Calculated properties

Q: What does WC give for zirconium digermanide (P6222, hexagonal)?
A: The electronic density of states near the Fermi level (within about 0.4 eV) is 0.453 states/eV per atom.

Task: estimate the PBEsol result for Au_Ni in Ra2IrNiO6 (Fm-3m, cubic) (1 in every 4 substituted) (remark: doubtful: the moment doesn't fit the electron count, so bands are partly filled on this k-mesh).
Answer: electronic density of states near the Fermi level (within about 0.4 eV) 0.505 states/eV per atom, DOS spin polarization near EF -8.21 %, cell spin magnetic moment 17.29 μ_B and maximum local spin moment 1.600 μ_B

Q: What does HSEsol give for O_N (site 4 of 6) in Hf3Ta2NbN6 (P3m1, trigonal) (1 in every 24 substituted)?
A: The electronic density of states near the Fermi level (within about 0.4 eV) is 0.229 states/eV per atom.

Q: What does HSE06 give for K3Sb2 (C2/c, monoclinic)?
A: The electronic density of states near the Fermi level (within about 0.4 eV) is 0.604 states/eV per atom.

Q: What does r²SCAN give for Ir16Al15Co (Fm-3m, cubic)?
A: The electronic density of states near the Fermi level (within about 0.4 eV) is 0.200 states/eV per atom, the DOS spin polarization near EF is -0.71 % and the maximum local spin moment is 2.126 μ_B.

Q: What does HISS give for Pt5InGe (P4/mmm, tetragonal)?
A: The electronic density of states near the Fermi level (within about 0.4 eV) is 0.300 states/eV per atom.

Task: estimate the HSE06 result for VPtGa (Cmcm, orthorhombic).
Answer: electronic density of states near the Fermi level (within about 0.4 eV) 0.275 states/eV per atom and maximum local spin moment 2.162 μ_B

Q: What does r²SCAN+rVV10 give for Ta2NbMoC3 (R3m, rhombohedral)?
A: The electronic density of states near the Fermi level (within about 0.4 eV) is 0.405 states/eV per atom.

Task: estimate the HSE06 result for V_Nb^{0} in Ta3NbC2N2 (P-6m2, hexagonal) (supercell of 32 atoms).
Answer: electronic density of states near the Fermi level (within about 0.4 eV) 0.320 states/eV per atom

Q: What does r²SCAN give for Cr2RhN (P-6m2, hexagonal)?
A: The electronic density of states near the Fermi level (within about 0.4 eV) is 0.848 states/eV per atom.

Q: What does r²SCAN give for scandium monotelluride (P63/mmc, hexagonal)?
A: The electronic density of states near the Fermi level (within about 0.4 eV) is 0.657 states/eV per atom.

Task: estimate the LDA result for Ni3AgAl4 (P4/mmm, tetragonal).
Answer: electronic density of states near the Fermi level (within about 0.4 eV) 0.349 states/eV per atom